- MgS2 (magnesium sulfide) (R-3m), +4.5% shear strain between [0001] and [1-100]: GW (G₀W₀@PBE) computed smallest direct gap 2.459 eV
- Sc3GaO6 (scandium gallium oxide) (R3), +1.5% biaxial strain in the (11-20) plane: r²SCAN (remark: doubtful) hole mass (harmonic mean over directions) 1.403 m_e
- TaWS2Se2 (P3m1): PBE+D3(BJ) volume 19 Å³/atom
- PdSe2 (palladium selenide) (Pbca): optB88-vdW (remark: doubtful: it includes the strain energy of another functional's geometry) energy of formation -0.2 eV/atom
- Cu3Ti-type Cu3Sn, -2.4% biaxial strain in the (001) plane: r2SCAN+rVV10 computed band gap 0.0 eV; vs experimental value: unstrained Cu3Sn (phase not stated): band gap = 0 eV (a metal, no gap)
- LaLuTi2O6 (P4/mmm): r²SCAN (remark: doubtful: it includes the strain energy of another functional's geometry) energy of formation -3.3 eV/atom
- Al2WHfN4 (aluminum tungsten hafnium nitride) (P3m1), on the lattice of Cr2WHfN4: GGA-PBEsol density of states within about 0.4 eV of the Fermi level 0.217 states/eV per atom
- ReCl6 (rhenium chloride) (R-3), -1% uniaxial strain along [0001]: LDA density of states within about 0.2 eV of the Fermi level 0.736 states/eV per atom, largest spin moment on one atom 0.000 μB